Computed values

PBEsol run on AlPdY(001) slab [Pnma], 11.5 Å thick finished: density of states within about 0.2 eV of the Fermi energy = 0.717 states/eV per atom
r2SCAN run on NiRh4(001) slab [Immm], 13.2 Å thick finished: density of states within about 0.2 eV of the Fermi energy = 1.711 states/eV per atom
r2SCAN run on B1 SbY(001) slab, 15.3 Å thick finished: density of states within about 0.2 eV of the Fermi energy = 0.077 states/eV per atom
r2SCAN+SOC run on CaPt2(10-10) slab [P63/mmc], 13.9 Å thick finished: density of states within about 0.2 eV of the Fermi energy = 0.608 states/eV per atom